{"formula": "initially bare Cu(111), then modified (added N: 18.2 per nm²)", "case": "recoil ejection of N from the surface, kick along the outward normal to the N atom, which has 4 N-Cu bonds to the surface and is outermost, 0.66 nm² cell at 0 K, one trajectory after a recoil of 6.513 eV", "xc": "r2SCAN molecular dynamics", "force on nitrogen directed back towards the surface at 76.19 fs [eV/Å]": 0.06}